Calculated properties

formula	space group	system	method	Seebeck coefficient at 600 K (doping 1e+18 per cm³) [μV/K]	Seebeck coefficient at 600 K (doping 1e+19 per cm³) [μV/K]	Seebeck coefficient at 600 K (doping 1e+20 per cm³) [μV/K]
MgZn2F6	P-31m	conduction-band electrons	HSE06 + spin-orbit coupling	-494	-299	-124